[r2SCAN+SOC] HfTe (112̄0) surface (P6̄m2, No. 187), t_film = 11.1 Å: work function = 3.56 eV
[DFT (PBEsol)] SrZrPt₂, (110) slab, ~10 Å thick, indexed on the ordered crystal's axes, outermost Sr replaced by Ca: work function = 3.37 eV
[HLE17] Ge₅Si₇ (P2, No. 3), substitutional Bi impurity at the Ge site (Bi_Ge) (site 1 of 3), site fraction 1/10: theoretical widest gap near the Fermi level = 0.615 eV, theoretical gap between filled and empty levels = 0.000 eV
[r2SCAN meta-GGA] RuW3Ni2Cu2Al8 (Fmmm): energy of formation = -0.23 eV per atom
[HSE06 hybrid DFT] Ni₂Fe₂Co₃ (Cm, No. 8): net moment = 1.88 μB per atom
[r2SCAN+D3(BJ)] Ba₄Bi₂O (P2₁/m, No. 11), neutral Bi-site vacancy (V_Bi) (11-fold site), 28-atom simulation cell, with respect to the elemental phases: defect formation energy = 3.67 eV
[r2SCAN+D3(BJ)-ATM] Ca3PdIn3Sn2 (P-62m), (10-10) surface, 19.6 Å film (remark: doubtful): density of states within about 0.2 eV of the Fermi level = 0.424 states/eV per atom
[r2SCAN meta-GGA] Ti₇V₃Si₆ (P6̄2m, No. 189), substitutional Nb impurity at the vanadium site (Nb_V), site fraction 1/6: lattice constant a = 7.411 Å, lattice constant c = 5.066 Å, mean distance from the doped site to its 5 nearest neighbours = 2.675 Å, change in volume per atom = 0.632 %
[r2SCAN meta-GGA] SrCuGaSi₂ (I4̄m2, No. 119): energy of formation = -0.34 eV per atom
[DFT (PBEsol)] CaMgAu2, (10-10) film, about 9 Å thick (on the ordered crystal's own axes), with Cu for the outermost Au: density of states within about 0.2 eV of the Fermi level = 0.453 states/eV per atom
[r2SCAN+SOC] MoAl₄ (100) surface (I4/m, No. 87), t_film = 9.8 Å: work function = 4.65 eV
[PET-OMat-S (machine-learned potential)] Mg₇InSn₂ (100) surface (I4/mmm, No. 139), t_film = 4.8 Å: surface energy = 0.52 J/m²
[HISS+SOC] LaAgO (100) surface (P4/nmm, No. 129), t_film = 6.0 Å: theoretical smallest direct gap = 0.182 eV
[GW (G₀W₀@r2SCAN)] Ag₄TiSe₄ (I4̄2m, No. 121): theoretical widest gap near the Fermi level = 1.673 eV, theoretical gap between filled and empty levels = 1.673 eV
[r2SCAN meta-GGA] WSTe (001) surface (F4̄3m, No. 216), t_film = 10.2 Å: density of states within about 0.2 eV of the Fermi level = 0.549 states/eV per atom
[DFT (PBEsol)] Rh2Pt (I4/mmm), (001) surface, 11.5 Å film: work function = 5.29 eV
[TM] NbGa (I4₁/amd, No. 141): density of states within about 0.2 eV of the Fermi level = 0.291 states/eV per atom
[HSE06 hybrid DFT] In5AlN2As4 (P3m1), neutral H interstitial, 36-atom cell, from the pure elements (remark: doubtful: it includes the strain energy of another functional's geometry): defect formation energy = -0.72 eV
[DFT (PBEsol)] Ca2RhZn3 (P63/mmc), (10-10) surface, 13.8 Å film: work function = 2.67 eV
[BLYP] CoPdAu₂Sn₄ (010) surface (C2/m, No. 12), t_film = 10.3 Å: work function = 4.20 eV
[r2SCAN meta-GGA] RbSnSe₂S (P1̄, No. 2), substitutional Cl impurity at the Se site (Cl_Se) (5-fold site), site fraction 1/12: lattice constant a = 6.936 Å, lattice constant b = 6.982 Å, lattice constant c = 8.049 Å, mean distance from the doped site to its 2 nearest neighbours = 2.891 Å, change in volume per atom = -0.990 %
[HSE12s] SrPd₃P (C2/m, No. 12), substitutional Au impurity at the Pd site (Au_Pd) (12-fold site), site fraction 1/18 (remark: doubtful: it relaxed to a cell whose proportions differ from the given one's by over 8%): density of states within about 0.4 eV of the Fermi level = 0.302 states/eV per atom
[DFT (PBEsol)] CaFeIrP2 (I-4m2), neutral P-on-Fe antisite, 25-atom cell: density of states within about 0.4 eV of the Fermi level = 0.468 states/eV per atom
[evGW0@PBEsol] WMoS3Se (Cm): theoretical smallest direct gap = 1.918 eV
[PET-OMAD-S (machine-learned potential)] Sr₄AlGa₅ (Amm2, No. 38): elastic Debye temperature = 242.6 K
[PET-OMat-S (machine-learned potential)] TiPt₂Zn₂ (C2/m, No. 12): energy of formation = -0.62 eV per atom
[r2SCAN meta-GGA] MgHg₄STe₄ (Imm2, No. 44), neutral S on the Te site (S_Te) (site 1 of 4), supercell size: 50 atoms: mean outward shift of the defect site's first shell of neighbours = -0.221 Å, largest shift of a host atom = 0.222 Å
[TM] Ba₃Sn₈Bi (P3m1, No. 156), substitutional Pb impurity at the Sn site (Pb_Sn) (next to 6 Sn), 12.5% Pb doping: density of states within about 0.4 eV of the Fermi level = 0.504 states/eV per atom
[HSE06 hybrid DFT] CdZn₇S₆Te₂ (P3m1, No. 156), neutral S-site vacancy (V_S) (site 3 of 6), supercell size: 48 atoms: theoretical widest gap near the Fermi level = 1.308 eV, theoretical gap between filled and empty levels = 1.308 eV
[SOGGA11] Zn₃V₂O₈ (R3̄m, No. 166): hole mass (harmonic mean over directions) = 1.649 m_e
[BEEF-vdW] Sc₃NiZn₂ (P4/mmm, No. 123): density of states within about 0.2 eV of the Fermi level = 0.807 states/eV per atom
[MACE-MPA-0+D3(BJ) (machine-learned potential)] PdSe₆Br₂ (P1̄, No. 2), neutral Se-site vacancy (V_Se) (site 2 of 3), 27-atom simulation cell, with respect to the elemental phases: defect formation energy = 1.01 eV